First-principles data

## reaction tmm* → CH2C(CH)CH2* + H* on Ru(0001), tmm: trimethylenemethane
harmonic transition-state theory on r2SCAN+rVV10//rev-vdW-DF2 results
remark: the same calculation in rev-vdW-DF2 missed its lab check on barriers
log10 of the forward rate constant in s⁻¹ at 200 °C: 6.6
log10 of the forward rate constant in s⁻¹ at 300 °C: 7.7
log10 of the forward rate constant in s⁻¹ at 400 °C: 8.5
log10 of the backward rate constant in site⁻¹ s⁻¹ at 300 °C and unit coverages: 7.5

## elementary step COOH* + * → COH* + O* on Mo(111)
harmonic transition-state theory on RPBE//rev-vdW-DF2 results
log10 of the forward rate constant in s⁻¹ at 200 °C: 0.7
log10 of the forward rate constant in s⁻¹ at 300 °C: 2.9
log10 of the forward rate constant in s⁻¹ at 400 °C: 4.3
log10 of the backward rate constant in site⁻¹ s⁻¹ at 300 °C and unit coverages: -0.2